We ran r2SCAN on Fe2Pd5Au2 (C2/m) and found that its ρλ along the worst axis is 17.7 ×10⁻¹⁶ Ω m² and its current spin polarization is 65 %.